Computed values

Ba₂TeSe [R-3m] by r2SCAN and r2SCAN+rVV10 => static dielectric constant 11.6
Sr₆BP₅O₂₀ [I-4c2] by DFT (r2SCAN) => static dielectric constant 10.6
gamma-sodium aluminate by DFT (r2SCAN) => static dielectric constant 6.0
FeTa₃P₆O₂₄ [R3] by r2SCAN+U and HSE06 => static dielectric constant 9.6
LiScO₂ (lithium scandate) [I4₁/amd] by DFT (r2SCAN) => static dielectric constant 23.0
orthorhombic perovskite thulium orthoferrite by r2SCAN+U and HSE06 => static dielectric constant 23.8
Zr9VO20 [P1] by r2SCAN+U and HSE06 => static dielectric constant 21.7
Ru₂Y₅O₁₂ [C2/m] by r2SCAN and HSE06 => static dielectric constant 15.0